PET-OMat-S (machine-learned potential) gives Ni2AgAl3 [P3m1, No. 156] a Voigt–Reuss–Hill shear modulus of 38.26 GPa, a polycrystalline Young's modulus (Hill) of 103.3 GPa, an elastic constant C11 of 157.4 GPa, an elastic constant C12 of 102.1 GPa, an elastic constant C13 of 70.76 GPa and an elastic constant C33 of 237.8 GPa.
PET-OMAD-S (machine-learned potential) gives HfTi2PtAu2Al3 [Amm2, No. 38] a Voigt–Reuss–Hill shear modulus of 59.99 GPa, a polycrystalline Young's modulus (Hill) of 157.8 GPa, a frequency of the highest optical mode at Γ in the computed cell of 363.1 cm^-1, a ν_VRH of 0.315, a polycrystalline longitudinal sound velocity of 4.625 km s⁻¹ and a v_t (polycrystal) of 2.403 km s⁻¹.
PET-MAD-S 1.6 (machine-learned potential) gives Mg3ZnN [Pm-3m] a Voigt–Reuss–Hill shear modulus of 50.70 GPa, a polycrystalline Young's modulus (Hill) of 124.3 GPa, an elastic constant C11 of 128.5 GPa, an elastic constant C12 of 49.29 GPa, an elastic constant C44 of 59.80 GPa and a frequency of the highest optical mode at Γ in the computed cell of 500.4 cm^-1.
PET-OMat-S (machine-learned potential) predicts that YFe2BSi [I4mm, No. 107] has a Voigt–Reuss–Hill shear modulus of 67.55 GPa, a polycrystalline Young's modulus (Hill) of 170.8 GPa, an elastic constant C11 of 214.5 GPa, an elastic constant C12 of 67.01 GPa, an elastic constant C13 of 103.1 GPa and an elastic constant C33 of 130.1 GPa.
DFT-HSE06 gives CsRbNbVN4 [F-43m, No. 216] a Voigt–Reuss–Hill shear modulus of 39.34 GPa, a polycrystalline Young's modulus (Hill) of 105.7 GPa, an elastic constant C11 of 145.6 GPa, an elastic constant C12 of 95.87 GPa, an elastic constant C44 of 53.48 GPa and a ν_VRH of 0.343.
SevenNet-0 (machine-learned potential) gives YbPd3Pt2 [Cmmm, No. 65] a Voigt–Reuss–Hill shear modulus of 48.08 GPa, a polycrystalline Young's modulus (Hill) of 129.8 GPa, a frequency of the highest optical mode at Γ in the computed cell of 246.5 cm^-1, a ν_VRH of 0.349, a polycrystalline longitudinal sound velocity of 3.940 km s⁻¹ and a v_t (polycrystal) of 1.896 km s⁻¹.
EAM (force field) predicts that Fe2Co3Ni2 [R3m, No. 160] has a Voigt–Reuss–Hill shear modulus of 55.48 GPa, a polycrystalline Young's modulus (Hill) of 149.0 GPa, an elastic constant C11 of 274.9 GPa, an elastic constant C12 of 117.0 GPa, an elastic constant C13 of 85.53 GPa and an elastic constant C33 of 297.9 GPa.
DFT-PBEsol gives Ba2P [Fd-3m, No. 227] a Voigt–Reuss–Hill shear modulus of 7.00 GPa, a polycrystalline Young's modulus (Hill) of 18.19 GPa, an elastic constant C11 of 21.44 GPa, an elastic constant C12 of 11.85 GPa, an elastic constant C44 of 9.03 GPa and a ν_VRH of 0.298.